Formula & Symmetry & Case & Method & Remark & Result \\
\hline
bare (111) face of Cu & - & one impact of a neutral 25 eV Ar atom, snapshot at peak force on a projectile launched straight down at a 0 K slab, toward a spot 0.1 Å from the highest Cu atom, on a line 0.10 Å from a top Cu and 1.36 Å from another Cu 2.1 Å below the top & DFT (r2SCAN) & not checked against measurements; one trajectory, not a mean & potential energy change ΔE$_{pot}$ from the resting slab and far-off projectile 16.06 eV \\
bare monoclinic HfO2(-111) & - & surface Hf atom (bonded to 6 O, and to O of the adsorbate; 0.8 Å below the adsorbate-free surface's top heavy atom; one of 2 alike) beside reacted H2O2 (split into HO2 (on Hf) and H (on O)), coverage 0.76 per nm² & r²SCAN+rVV10 & other products may be lower & shortest Hf–O bond length 1.97 Å; largest bonded Hf–O distance 2.35 Å; Hf(surface)-O(adsorbate) bond distance 2.34 Å \\
amorphous Ta2O5 with 4.7 OH per nm² & - & reaction [C6H5N]H* + Ru(EtCp)2 → [C6H5N]Ru(EtCp)* + EtCpH (Ru(EtCp)2 = bis(ethylcyclopentadienyl)ruthenium) at a full inhibitor layer of aniline (bound by aniline + OH* → C6H6N* + H2O; 3.9 per nm²), 1.27 nm² cell & ωB97M-V//r²SCAN+rVV10 & not checked against measurements; one patch of a glass that a learned potential made; the separated products may be too high; the slab has a lower form & energy of the separated products relative to the separated reactants 2.33 eV \\
tellurium interstitial embedded in the layer of an unsupported 2H-MoTe$_{2}$ monolayer & - & - & r²SCAN+rVV10 & the same atoms are lower as another defect; not checked against measurements & neutral-state formation energy with the Te chemical potential set to elemental solid Te 3.43 eV; E^f(q = 0) at the Mo-rich limit 3.77 eV; E^f(q = 0) at the Te-rich limit 3.43 eV \\
gaseous WO2(OEt)2⁺ & - & doublet, cation of: diethoxodioxotungsten & ωB97X-D3(BJ) & - & distance from the W centre to the nearest ligand O atom 1.679 Å; longest center-to-ligand W–O distance 1.867 Å; smallest angle between two W–O bonds at the same W atom 102 °; largest ∠O–W–O 111 ° \\
gas-phase reaction Mo(CO)5(PF3) → Mo(CO)5 + PF3 & - & - & a collision-limit estimate on ωB97M-V//PBE0-D3(BJ) & not checked against measurements & upper limit of log10 k∞ (k∞ in s⁻¹) at 200 °C 0.7; upper limit of log10 k∞ (k∞ in s⁻¹) at 300 °C 3.7; upper limit of log10 k∞ (k∞ in s⁻¹) at 400 °C 5.8 \\
gas-phase dissociative electron attachment e⁻ + Ga(allyl)3 → Ga(allyl)2 + allyl⁻ & - & - & PBE0-D3(BJ)//ωB97X-D3(BJ) & not checked against measurements & thermochemical threshold E$_{th}$(0 K) 1.89 eV \\
BuSH adsorbed on α-quartz SiO2(0001) with 9.7 geminal silanols per nm² & - & molecular adsorption, coverage 0.70 nm⁻² & RPBE-D3//r²SCAN+rVV10 & the same calculation in r2SCAN+rVV10 missed its lab check & binding energy to the surface (negative if bound) -0.44 eV \\
tetragonal (P42/nmc) ZrO2 with Al on 6.25% of the cation sites and compensating vacancies on 1.56% of the O sites & - & clamped to the polar phase's (111) plane at -1% biaxial strain, in its own lowest orientation, one quasi-random Zr30Al2O63 cell & DFT (LDA) & the same calculation in r2SCAN+rVV10 missed its lab check; the polar phase is strongly distorted & film energy relative to the polar orthorhombic phase (Pca2_1) film -21.0 meV per formula unit \\
gas-phase reaction Zn(allyl)2 → Zn(allyl) + allyl & - & - & PBE0-D3(BJ) & - & shortest Zn-C distance to the leaving group in the reactant geometry 1.949 Å; largest Zn-C separation between the centre and the leaving ligand in the reactant 3.683 Å; overall Wiberg-Mayer bond order between the leaving ligand and the rest of the complex 0.56; reciprocal of the compliance constant of the bond that breaks 206 N/m; q$_{Bader}$(LG), reactant (LG = leaving group) -0.41 e; electronic dissociation energy to unrelaxed fragments 291 kJ/mol \\
NH$_{2}$/NH-terminated β-Si$_{3}$N$_{4}$(0001) (6.0 NH$_{2}$ nm⁻², 6.0 NH nm⁻²) & - & band of the antisymmetric Si-N stretch of NH bonded to two Si (one mode per cell) at the reacting site after the step N-H* + SiMe3Cl → N-SiMe3* + HCl, cell covering 1.5 square nanometres & r²SCAN+rVV10 & the product may have lower forms & average interatomic distance in the bonds that stretch 1.718 Å; bond-projected interatomic force constant in Cartesian coordinates 19.8 eV/Å²; weight of the assigned motion in the band 70 % \\
wurtzite AlN doped with 16.7% Gd on the cation sites & - & film orientation (0001), -1% biaxial strain, Al$_{40}$Gd$_{8}$N$_{48}$ simulation cell, one quasi-random structure & r²SCAN+rVV10 & - & density (ρ) 4.578 g/cc; effective polar phonon wavenumber perpendicular to c 599 cm^-1; effective polar optical phonon frequency parallel to the c axis 532 cm^-1 \\
gaseous Mo(EtCp)(NO) & - & name: (ethylcyclopentadienyl)(nitrosyl)molybdenum & ωB97M-V//ωB97X-D3(BJ) & not checked against measurements; a ground state's spin is unsure & electron affinity at the fixed neutral geometry 1.02 eV; adiabatic electron affinity (AEA) 1.29 eV \\
aqueous equilibrium [MoO(OH)3(H2O)] + Cl⁻ + H⁺ ⇌ [MoOCl(OH)2(H2O)2] & - & - & r²SCAN-D4/SMD//B3LYP-D4 with no outer waters and a literature proton hydration energy & not checked against measurements, and ωB97M-V/SMD's mean absolute error on binding constants is 8.1 log units & log10(K$_{eq}$) at T = 25 °C 8.8 \\
Ga-Zn-O in the amorphous phase (Ga:Zn at. ratio 1:5) & - & O atom (neighbours Zn at 1.96 Å (which has 4 O), Zn at 1.98 Å (4 O), Zn at 1.98 Å (4 O), Zn at 2.13 Å (4 O); 2.45 Å from the defect) with the most spin in its sphere at interstitial H (charge 0; as H on metal; nearest metals Zn at 1.7 Å, Zn at 1.7 Å, Ga at 2.9 Å, Zn at 3.0 Å and Zn at 3.1 Å) & DFT (r2SCAN) & a learned potential made the glass; the structure isn't a minimum in HSE06; this form is never the stable one in HSE06 & one-third of the trace of the ¹⁷O hyperfine tensor -38.0 MHz; oxygen-17 principal hyperfine parameter A of smallest magnitude -10.0 MHz; principal ¹⁷O HFCC (middle in magnitude) -11.0 MHz; principal ¹⁷O HFCC (largest in magnitude) -93.0 MHz \\
TiF$_{4}$ on freestanding 1L-MoS$_{2}$ & - & molecular adsorption, coverage 0.72 nm⁻² & rev-vdW-DF2//r²SCAN+rVV10 & not checked against measurements & binding energy to the surface (negative if bound) -0.25 eV \\
perovskite polymorph of LaScO$_{3}$ & - & Pnma phase, (110) film biaxially strained by -2% & r²SCAN+rVV10 & not checked against measurements & average bond length d$_{av}$ of La 2.513 Å; shortest bond distance involving lanthanum 2.363 Å; effective coordination number (ECoN) of La 6.9; greatest distance of any La atom from its ideal site 0.29 Å; average bond length d$_{av}$ of Sc 2.087 Å; shortest bond distance involving scandium 2.064 Å \\
amorphous-phase InGaZnO$_{4}$ & - & O atom (bonded to 1 In, 1 Ga and 1 Zn; 2.63 Å from the defect) at interstitial H (charge -1; as H on metal; nearest metals Ga at 1.6 Å, Zn at 1.8 Å, Zn at 2.9 Å, Ga at 3.1 Å and Zn at 3.5 Å) & DFT (r2SCAN) & such values missed their lab check; a learned potential made the glass; usually not the lowest form at this charge; includes a lasting rearrangement of the glass & ¹⁷O quadrupole coupling constant (C_Q) 4.33 MHz; quadrupolar asymmetry parameter η$_{Q}$ 0.55 \\
Al at the Rh/β-Si$_{3}$N$_{4}$ coincidence phase boundary, (111) plane of Rh against (0001) plane of β-Si$_{3}$N$_{4}$ & - & solute on an Rh site, 3.3 Å from the interface, 1.56 nm²/solute, 25:3 matched surface cells, rotated 30°, Si$_{3}$N$_{4}$ strained by 2%/2% & DFT (r2SCAN) & not checked against measurements; an idealized interface, with no sites tried inside the Si3N4 & solute segregation energy, referenced to a substitutional site in bulk Rh (negative values favour segregation) -0.26 eV \\
As substituting for Si at the Σ5 (310)[001] symmetric tilt grain boundary in diamond-cubic Si & - & substituting for Si 0.4 Å from the boundary plane, charge +1, one solute atom per 0.94 nm² & DFT (r2SCAN) & not checked against measurements; no finite-size charge correction & solute segregation energy, referenced to a substitutional site in bulk Si (negative values favour segregation) -0.06 eV \\
Rh(111) with a terrace Cl coverage of 1.0 nm⁻² & - & etch step *RhCl + *Cl → RhCl2(g) (the Rh is an adatom, and takes Cl from the terrace), simulation cell with a 0.99 nm² cross-section parallel to the surface & r²SCAN+rVV10 & r2SCAN+rVV10's magnetism here may be an artefact; the open-shell product is less sure & ZPVE correction to the reaction energy to the isolated products -0.03 eV \\
aqueous [VO(C6H5O2)(OH)2] & - & tetrahedral, singlet, ligand bound by 1 phenolic O, protonated at phenolic O; ligand, in any protonation state: catecholate & ωB97M-V/SMD//B3LYP-D4 with no outer waters & - & energy of the highest occupied molecular orbital -8.461 eV; E$_{LUMO}$ (possibly a diffuse state) -0.294 eV; solvation energy ΔE$_{solv}$ in implicit solvent -68.7 kJ/mol; electric dipole moment 3.07 D \\
O-vacancy defect in an a-In-Ga-O film composition of In:Ga = 3:1 (atomic) & - & 180-atom cell, configuration 8 & HISS + transition-state theory with r²SCAN prefactors & a learned potential made the glass; not checked against measurements; the highest saddle's energy is only estimated; corrected for the glass's own relaxation & log10 diffusion coefficient (cm²/s) of the defect with charge +2 at T = 100 °C -25.5; log10 diffusion coefficient (cm²/s) of the defect with charge +2 at T = 200 °C -20.0; log10 diffusion coefficient (cm²/s) of the defect with charge +2 at T = 300 °C -16.5; log10 diffusion coefficient (cm²/s) of the defect with charge +2 at T = 400 °C -14.0 \\
gas-phase dissociative ionization e⁻ + MnCp(NH2) → MnCp + NH2⁺ + 2 e⁻ & - & - & r²SCAN-D4//ωB97X-D3(BJ) & not checked against measurements & thermochemical threshold E$_{th}$(0 K) 14.17 eV \\
trinickel aluminide & Pm$\bar{3}$m & V_Ni–Cl complex, Cl adjacent to 4 Ni and 4 Al, including the cost of creating the Ni vacancy, relative to gas-phase Cl$_{2}$ and pure nickel & DFT (r2SCAN) & not checked against measurements; run without spin, though r2SCAN would give the crystal moments & E$_{sol}$ (no ZPE) 2.25 eV; dissolution energy including zero-point vibrational energy 2.28 eV \\
aluminum and germanium co-doped monoclinic Hf$_{0.5}$Zr$_{0.5}$O$_{2}$ (P21/c) on 6.25% and 3.12% of cation sites respectively, with 1.56% of O sites vacant for charge compensation & - & zero stress, one Zr$_{15}$Hf$_{14}$Al$_{2}$GeO$_{63}$ special quasirandom structure (SQS) & DFT (PBEsol) & not checked against measurements & total energy difference with respect to the polar Pca2_1 polymorph -40.7 meV per formula unit \\
amorphous-phase In$_{2}$O$_{3}$ & - & O atom (bonded to 3 In at 2.06 to 2.12 Å), pristine, quenched model 3 & r²SCAN with semicore states & such values missed their lab check; a learned potential made the glass & ¹⁷O quadrupole coupling constant (C_Q) 3.61 MHz \\
amorphous phase of In-Ga-Zn-O with 1:1:2 cation stoichiometry & - & O atom (bonded to 1 In and 3 Zn; 3.40 Å from the defect) at interstitial H (charge -1; as a hydroxyl; nearest metals Zn at 2.4 Å, Zn at 2.5 Å, In at 2.7 Å, Zn at 2.8 Å and Zn at 3.3 Å) & DFT (r2SCAN) & not checked against measurements; a learned potential made the glass; metals trap two of the electrons, and in HSE06 such forms are almost never as stable as charge +1; includes a lasting rearrangement of the glass; without the cell's charged background, about 0.2 eV higher per unit of positive charge; with the core hole its sign may differ & initial-state O 1s core-level shift (CLS) from the mean O binding energy in the defect-free film 0.17 eV; initial-state chemical shift of the O 1s XPS binding energy from the same atom's defect-free value 0.29 eV \\
bare W(110) & - & reaction C4H7O* + H2 → butanal + H* at a full inhibitor layer of butanal (bound by butanal → C4H7O* + ½ H2; 4.0 per nm²), 1.48 nm² cell & RPBE//r²SCAN+rVV10 & r2SCAN+rVV10 missed its lab check on layers' densities and losses & E(adsorbed products) − E(separated reactants) -0.61 eV; energy of the separated products relative to the separated reactants -0.14 eV; overall energy change from isolated reactants to isolated products (with annealing of the surface) -0.41 eV; energy of desorption of the volatile product 0.48 eV \\
isolated neutral Y–Pd atom pair & - & lowest-lying state found, taken as positive with the positive pole at Pd & scalar-relativistic r²SCAN & - & μ(R = 0.7 Å) -5.07 D; μ(R = 0.8 Å) -4.09 D; μ(R = 0.9 Å) -4.33 D; μ(R = 1 Å) -4.74 D; μ(R = 1.1 Å) -5.03 D; μ(R = 1.2 Å) -5.10 D \\
RuF₄ on the Al-terminated (100) surface of RuAl & - & - & detailed balance with unit sticking on RPBE//rev-vdW-DF2 & the same calculation in rev-vdW-DF2 missed its lab check on binding energies & lg(k$_{des}$/s⁻¹) at T = 200 °C -56.2; lg(k$_{des}$/s⁻¹) at T = 300 °C -43.1; lg(k$_{des}$/s⁻¹) at T = 400 °C -34.0 \\
Σ41 (540)[001] symmetric tilt grain boundary in CsCl-type IrAl & - & - & RPBE & not checked against measurements; a lower structure may exist; may depend on the cell's size & W$_{sep}$ 2.45 J/m² \\